InGaZnO4 in the amorphous phase, O atom (bonded to 1 In, 2 Ga and 1 Zn; 2.77 Å from the defect) at an O vacancy holding one H (charge -1; as H on metal; the missing O was bonded to 1 In, 1 Ga and 1 Zn; nearest metals Zn at 2.0 Å, In at 2.1 Å, Ga at 2.2 Å, Ga at 2.6 Å and Ga at 2.9 Å)
functional: r2SCAN meta-GGA
remark: such values missed their lab check; a learned potential made the glass; it may ionize in a larger cell; metals trap two of the electrons, and in HSE06 such forms are almost never as stable as charge +1
¹⁷O quadrupole coupling C_Q (eQV_zz/h): -3.06 MHz
quadrupole asymmetry parameter η: 0.29